Calculated properties

[HSE06 + spin-orbit coupling] In0.4375Ga0.5625As0.5625P0.4375–In0.5Al0.375Ga0.125P heterointerface, (001) orientation, at the in-plane lattice constant of GaAs: electron barrier from the first layer into the second = 0.348 eV, hole barrier from the first layer into the second = 0.570 eV, calculated first layer's gap = 1.28 eV, calculated second layer's gap = 2.20 eV
[HSE06 + spin-orbit coupling] Ge/Si0.875Ge0.125 on Si0.875Ge0.125(001): electron barrier from the first layer into the second = -0.370 eV, hole barrier from the first layer into the second = 0.921 eV, calculated first layer's gap = 0.520 eV, calculated second layer's gap = 1.07 eV
[HSE06 + spin-orbit coupling] In0.25Ga0.75Sb–In0.125Al0.875As0.1875Sb0.8125 heterointerface, (001) orientation, at the in-plane lattice constant of GaSb: electron barrier from the first layer into the second = 0.537 eV, hole barrier from the first layer into the second = 0.549 eV, calculated first layer's gap = 0.400 eV, calculated second layer's gap = 1.49 eV
[HSE06 + spin-orbit coupling] CdS0.25Te0.75–magnesium selenide heterointerface, (001) orientation, at the in-plane lattice constant of GaSb: electron barrier from the first layer into the second = 0.820 eV, hole barrier from the first layer into the second = 1.51 eV, calculated first layer's gap = 1.03 eV, calculated second layer's gap = 3.36 eV
[HSE06 + spin-orbit coupling] germanium–Si0.625Ge0.375 heterointerface, (001) orientation, at the in-plane lattice constant of Si: electron barrier from the first layer into the second = -0.268 eV, hole barrier from the first layer into the second = 0.670 eV, calculated first layer's gap = 0.455 eV, calculated second layer's gap = 0.856 eV
[HSE06 + spin-orbit coupling] In0.4375Ga0.5625As–In0.5Al0.5P heterointerface, (001) orientation, at the in-plane lattice constant of GaAs: electron barrier from the first layer into the second = 0.498 eV, hole barrier from the first layer into the second = 0.907 eV, calculated first layer's gap = 0.760 eV, calculated second layer's gap = 2.16 eV
[HSE06 + spin-orbit coupling] cadmium selenide–Hg0.3125Zn0.6875Se0.375Te0.625 heterointerface, (001) orientation, at the in-plane lattice constant of ZnTe: electron barrier from the first layer into the second = 0.314 eV, hole barrier from the first layer into the second = -0.714 eV, calculated first layer's gap = 1.38 eV, calculated second layer's gap = 0.982 eV
[HSE06 + spin-orbit coupling] In0.1875Ga0.8125As0.1875Sb0.8125–In0.125Al0.875As heterointerface, (001) orientation, at the in-plane lattice constant of InP: electron barrier from the first layer into the second = 0.103 eV, hole barrier from the first layer into the second = 1.14 eV, calculated first layer's gap = 0.438 eV, calculated second layer's gap = 1.68 eV
[HSE06 + spin-orbit coupling] In0.375Ga0.625As/In0.5Ga0.5P on In0.125Al0.875As(001): electron barrier from the first layer into the second = 0.508 eV, hole barrier from the first layer into the second = 0.511 eV, calculated first layer's gap = 0.788 eV, calculated second layer's gap = 1.81 eV
[HSE06 + spin-orbit coupling] In0.25Ga0.75As–Al0.625Ga0.375As heterointerface, (001) orientation, at the in-plane lattice constant of In0.25Ga0.75As: electron barrier from the first layer into the second = 0.622 eV, hole barrier from the first layer into the second = 0.299 eV, calculated first layer's gap = 0.883 eV, calculated second layer's gap = 1.80 eV
[HSE06 + spin-orbit coupling] indium arsenide–In0.25Al0.75As0.4375Sb0.5625 heterointerface, (001) orientation, at the in-plane lattice constant of InP: electron barrier from the first layer into the second = 1.14 eV, hole barrier from the first layer into the second = -0.105 eV, calculated first layer's gap = 0.319 eV, calculated second layer's gap = 1.35 eV
[HSE06 + spin-orbit coupling] germanium–silicon heterointerface, (110) orientation, at the in-plane lattice constant of Si0.25Ge0.75: electron barrier from the first layer into the second = -0.428 eV, hole barrier from the first layer into the second = 0.691 eV, calculated first layer's gap = 0.646 eV, calculated second layer's gap = 0.909 eV [expt.: the interface of Si with Ge: conduction band offset 0.222 eV (in size, 298 K, n-Ge on p-Si heterojunction, capacitance-voltage), valence band offset 0.2 eV (Ge's edge is the higher, (111) face, probably less accurate; Ge vacuum-deposited on cleaved Si(111) 2x1, UPS)]
[HSE06 + spin-orbit coupling] In0.25Ga0.75As0.1875Sb0.8125/In0.25Al0.75As0.1875Sb0.8125 on AlSb(001): electron barrier from the first layer into the second = 0.794 eV, hole barrier from the first layer into the second = 0.359 eV, calculated first layer's gap = 0.260 eV, calculated second layer's gap = 1.41 eV
[HSE06 + spin-orbit coupling] In0.4375Ga0.5625As/In0.25Ga0.75As0.75Sb0.25 on In0.5Al0.5As(001): electron barrier from the first layer into the second = 0.160 eV, hole barrier from the first layer into the second = -0.255 eV, calculated first layer's gap = 0.645 eV, calculated second layer's gap = 0.550 eV
[HSE06 + spin-orbit coupling] Ge0.9375Sn0.0625–Si0.75Ge0.25 heterointerface, (001) orientation, at the in-plane lattice constant of Si0.75Ge0.25: electron barrier from the first layer into the second = -0.305 eV, hole barrier from the first layer into the second = 0.925 eV, calculated first layer's gap = 0.401 eV, calculated second layer's gap = 1.02 eV
[HSE06 + spin-orbit coupling] In0.5625Ga0.4375As/In0.0625Al0.625Ga0.3125As0.6875Sb0.3125 on In0.375Al0.625As(001): electron barrier from the first layer into the second = 0.935 eV, hole barrier from the first layer into the second = 0.0683 eV, calculated first layer's gap = 0.625 eV, calculated second layer's gap = 1.63 eV
[a dielectric-dependent hybrid + spin-orbit coupling] β-Al0.5In0.25Ga1.25O3/β-Al0.75Ga1.25O3 on β-Al0.75Ga1.25O3(010): electron barrier from the first layer into the second = 0.623 eV, calculated first layer's gap = 5.24 eV, calculated second layer's gap = 5.97 eV
[HSE06 + spin-orbit coupling] In0.5625Ga0.4375As/In0.1875Al0.75Ga0.0625As0.6875Sb0.3125 on InP(001): electron barrier from the first layer into the second = 0.982 eV, hole barrier from the first layer into the second = 0.0315 eV, calculated first layer's gap = 0.601 eV, calculated second layer's gap = 1.61 eV
[HSE06 + spin-orbit coupling] Si0.125Ge0.875–GaP0.5Sb0.5 heterointerface, (110) orientation, at the in-plane lattice constant of In0.25Ga0.75As (remark: this method failed a lab check: barrier for electrons): electron barrier from the first layer into the second = 0.597 eV
[HSE06 + spin-orbit coupling] Si0.6875Ge0.3125/Si0.5Ge0.5 on Si0.5Ge0.5(001): electron barrier from the first layer into the second = 0.187 eV, hole barrier from the first layer into the second = -0.111 eV, calculated first layer's gap = 0.893 eV, calculated second layer's gap = 0.968 eV
[a dielectric-dependent hybrid + spin-orbit coupling] β-In0.25Ga1.75O3–β-Al0.25In0.25Ga1.5O3 heterointerface, (001) orientation, at the in-plane lattice constant of β-Al0.25In0.25Ga1.5O3: electron barrier from the first layer into the second = 0.160 eV, calculated first layer's gap = 4.78 eV, calculated second layer's gap = 4.93 eV
[a dielectric-dependent hybrid + spin-orbit coupling] silver niobate–sodium antimonate heterointerface, (001) orientation, at the in-plane lattice constant of Ca0.5Pb0.5Zr0.5Ge0.5O3 (remark: this method failed a lab check: barrier for electrons): electron barrier from the first layer into the second = -0.570 eV
[HSE06 + spin-orbit coupling] GaAs0.5Sb0.5/In0.125Al0.875As on In0.15Ga0.85As(001): electron barrier from the first layer into the second = 0.0377 eV, hole barrier from the first layer into the second = 1.06 eV, calculated first layer's gap = 0.844 eV, calculated second layer's gap = 1.95 eV
[HSE06 + spin-orbit coupling] In0.75Al0.25As–In0.1875Al0.8125As0.5Sb0.5 heterointerface, (001) orientation, at the in-plane lattice constant of In0.75Al0.25As: electron barrier from the first layer into the second = 0.856 eV, hole barrier from the first layer into the second = -0.153 eV, calculated first layer's gap = 0.851 eV, calculated second layer's gap = 1.55 eV